Computed values

When the orthorhombic CsRbAuP (010) surface (Ama2, No. 40) (slab thickness = 11.4 Å) is calculated with HLE16, the electron work function is 2.08 eV.
When the (100) surface of FeCuAl (P4/nmm) (5.8 Å film) is calculated with SCAN+rVV10, the electron work function is 4.01 eV.